DFT results

compound & space group & case & functional & remark & result \\
\hline
CaMgY$_2$ & P4/mmm, tetragonal & (110) facet, t$_{film}$ = 5.3 Å & HSE06 & doubtful: it includes the strain energy of another functional's geometry & γ$_{surf}$ 0.8 J m⁻² \\
Au$_3$Pd$_4$Sn$_2$ & C2/m, monoclinic & (010) facet, t$_{film}$ = 8.3 Å & HSE06 & doubtful: it includes the strain energy of another functional's geometry & γ$_{surf}$ 1.1 J m⁻² \\
Ba$_2$O$_6$ScSn & Fm$\bar{3}$m, cubic & neutral Sn self-interstitial, supercell of 30 atoms & r2SCAN & - & DOS near E$_F$ (about ±0.4 eV) 0.059 states/eV per atom \\
O$_3$SiZn ilmenite & - & - & HISS & - & computed widest gap in the density of states around E$_F$ 7.174 eV; computed E$_{gap}$ (HOMO-LUMO) 7.174 eV \\